Simulation summary

At the derived from G0W0 from HSE06 level, BaH2 (P63/mmc) (start: HSE06) shows a G₀W₀ quasiparticle gap opening relative to HSE06 of 1.11 eV.